Simulation summary

compound & space group & system & method & result \\
\hline
Sr₃La₂O₆ & I4/mmm & - & HISS+SOC & calculated lowest direct bandgap 3.773 eV \\
Bi2SSeTe & P21/m & - & GW (G0W0 from r2SCAN) & calculated lowest direct bandgap 1.008 eV \\
Mg₂Zn₂SeTe₃ & P4̄m2 & under +0.75% shear between [100] and [001] & DFT-HSE06 & calculated lowest direct bandgap 2.524 eV; energy difference ΔE with respect to the unstrained lattice 0.116 meV atom⁻¹; stress in shear 0.167 GPa \\
CsCdTlCl6 & P312 & +1.5% biaxial strain in the (0001) plane & DFT-PBEsol & calculated lowest direct bandgap 2.421 eV \\
CdIn₂SnN₄ & I4̄2m & - & HSEsol & calculated lowest direct bandgap 0.601 eV \\
CdZn3S3Se & R3m & +3% shear strain between [0001] and [11-20] & DFT-HSE06 & calculated lowest direct bandgap 2.312 eV; energy difference ΔE with respect to the unstrained lattice 1.446 meV atom⁻¹; stress in shear 0.699 GPa \\
SnMgSe₂ & P6₃mc & -0.8% [11̄00] uniaxial strain & rSCAN & calculated lowest direct bandgap 1.811 eV \\
Pb₃CdSTe₃ & Amm2 & - & DFT-r2SCAN & calculated lowest direct bandgap 0.972 eV \\